Compound & Space group & System & Method & E_vac − E_CBM [eV] \\
\hline
Pb2Sn2SeTe3 & C2/m & (100) surface, 14.5 Å film & r2SCAN+rVV10+SOC & 4.34 \\